DFT results

r2SCAN predicts that TiCuZnGa in Pmmm has an electrons per atom (filled shells, Ti 3d) of 3.1, a band centre from the Fermi level (filled shells, Ti 3d) of -1.50 eV, an electrons per atom (filled shells, Cu 3d) of 9.7, a band centre from the Fermi level (filled shells, Cu 3d) of -3.13 eV, an electrons per atom (filled shells, Zn 3d) of 9.9 and a band centre from the Fermi level (filled shells, Zn 3d) of -7.35 eV.

r2SCAN predicts that K3LiAuO4 in C2/c has an electrons per atom (filled shells, K 3p) of 5.9, a band centre from the Fermi level (filled shells, K 3p) of -12.72 eV, an electrons per atom (filled shells, Au 5d) of 8.6, a band centre from the Fermi level (filled shells, Au 5d) of -4.72 eV, an electrons per atom (filled shells, O 2p) of 5.1 and a band centre from the Fermi level (filled shells, O 2p) of -1.82 eV.

r2SCAN predicts that TiSnSe2 in P6_3/mmc has a colour CIELAB (L*) of 76, a colour CIELAB (a*) of -5, a colour CIELAB (b*) of 16 and a colour CIELAB (C*) of 17.

r2SCAN predicts that LaPdAg4 in F-43m has a mean Bader basin volume (La) of 21.2 Å³, a mean Bader basin volume (Pd) of 23.2 Å³ and a mean Bader basin volume (Ag) of 18.6 Å³.